| compound | space group | system | functional | remark | result |
|---|---|---|---|---|---|
| 4H-SiC | - | interstitial Si, total magnetic moment 0 μB for q = +4 and 1 μB for q = +3, metastable configuration at q = +4 | DD-r2SCAN | one charge is never the lowest (negative U); an unsure charge correction; such values missed their lab check | full width at half maximum of the emission band at 0 K for electron capture at charge +4 0.38 eV |
| monoclinic HfO<sub>2</sub> | - | Mo interstitial, spin magnetic moments of 0 and 1 μB in charge states +6 and +5, respectively | HSE06 | an unsure charge correction; such values missed their lab check | full width at half maximum of the emission band at 0 K for electron capture at charge +6 0.51 eV |
| β-Si<sub>3</sub>N<sub>4</sub> | #176 | B replacing Si, spin magnetic moments of 1 and 0 μB in charge states 0 and -1, respectively | DD-r2SCAN | such values missed their lab check | full width at half maximum of the emission band at 0 K for electron capture at charge 0 0.71 eV |
| β-Ga<sub>2</sub>O<sub>3</sub> | #12 | Tc replacing Ga, at the Ga site with 4 O neighbors (average distance 1.84 Å), spin moment 1 μB in the +3 charge state and 2 μB in the +2 charge state, with the +2 charge state in a metastable structure | DD-r2SCAN | such values missed their lab check | full width at half maximum of the emission band at 0 K for electron capture at charge +3 0.58 eV |